First-principles data

## OsMn(001) (Pmma, orthorhombic)
r2SCAN meta-GGA results
work function: 4.40 eV

## Cu8Rh(110) (I4/mmm, tetragonal)
r2SCAN meta-GGA results
work function: 4.56 eV

## Cu3Pt4Ge(114) (I4/mmm, tetragonal)
r2SCAN meta-GGA results
work function: 5.17 eV

## LaBa3O4(100) (C2/m, monoclinic)
r2SCAN meta-GGA results
work function: 2.72 eV

## TiSc2N3(110) (I4/mmm, tetragonal)
r2SCAN meta-GGA results
work function: 2.41 eV

## Rb2N2Cl(10-1) (C2/m, monoclinic)
r2SCAN+rVV10 results
work function: 1.80 eV

## Sn3Ca7O2(010) (Cmmm, orthorhombic)
r2SCAN meta-GGA results
work function: 3.51 eV

## Zr2Se2S(10-1) (C2/m, monoclinic)
r2SCAN meta-GGA results
work function: 4.07 eV

## RuTb4Te(102) (Pnma, orthorhombic)
r2SCAN meta-GGA results
work function: 3.27 eV

## Mo3Ti(010) (Immm, orthorhombic)
r2SCAN meta-GGA results
work function: 4.56 eV

## NiZr2As(012) (P2_1/m, monoclinic), no spin
r2SCAN+rVV10 results
work function: 3.78 eV

## GaSc5Te4(310) (I4/m, tetragonal)
r2SCAN+rVV10 results
work function: 3.62 eV

## Hf2Sn (P63/mmc), (10-10) surface
r2SCAN meta-GGA results
work function: 3.76 eV

## Ca3Ni2Sn7 (Cmmm), (110) surface, no spin
r2SCAN+rVV10 results
work function: 4.17 eV

## Sn4LiSe5(310) (I4/m, tetragonal)
r2SCAN+rVV10 results
work function: 4.57 eV

## NbNiGe2 (P4/nmm), (103) surface
r2SCAN meta-GGA results
work function: 4.51 eV

## SnTi3N(010) (Cmcm, orthorhombic)
r2SCAN meta-GGA results
work function: 4.57 eV

## Nb5Si3B (P63/mcm), (0001) surface
r2SCAN meta-GGA results
work function: 3.50 eV

## GaHf2(001) (I4/mcm, tetragonal)
r2SCAN meta-GGA results
work function: 4.60 eV

## GaAl3 (Pm-3m), (221) surface
r2SCAN+rVV10 results
work function: 4.18 eV

## Y2MgGa2 (P4/mbm), (100) surface
DFT (PBEsol) results
work function: 3.69 eV

## Ti3N2(11-20) (R-3c, rhombohedral)
DFT (PBEsol) results
work function: 3.26 eV

## Ga3Rh2Ba(010) (Cmcm, orthorhombic)
r2SCAN meta-GGA results
work function: 3.06 eV

## cubic perovskite NbBaO3(100)
r2SCAN+rVV10 results
work function: 1.96 eV

## AlOs(221) (Pm-3m, cubic)
DFT (PBEsol) results
work function: 4.89 eV

## Au4Pb3 (Cmcm), (001) surface
r2SCAN meta-GGA results
work function: 4.50 eV

## Co2Sc3Ge3(010) (Cmcm, orthorhombic)
r2SCAN meta-GGA results
work function: 3.41 eV

## Co2Al5 (P63/mmc), (11-20) surface, no spin
r2SCAN meta-GGA results
work function: 4.33 eV

## Nb2Pd (I4/mmm), (001) surface
r2SCAN meta-GGA results
work function: 4.31 eV

## Ho3InN (Pm-3m), (110) surface
r2SCAN meta-GGA results
work function: 2.76 eV

## In5Co2Zr2Sc2(100) (P2/m, monoclinic)
r2SCAN meta-GGA results
work function: 4.40 eV

## Ti5N4(001) (I4/m, tetragonal)
r2SCAN meta-GGA results
work function: 2.92 eV